Computed values

α-alumina (space group R-3c, rhombohedral), Al-site Ni, charge 0, spin 1/2, about C1 symmetry, nucleus: O with 3 Al at 1.85 to 1.96 Å and 1 Ni at 1.98 Å, 1.98 Å from the atom with the most spin | HSE06 | ¹⁷O principal hyperfine coupling constant (smallest in magnitude): -25.6 MHz | ¹⁷O HFC principal value Aii (second largest in magnitude): -25.6 MHz | principal component of A(¹⁷O) with the largest absolute value: -50.6 MHz | A_iso^core(¹⁷O): 5.68 MHz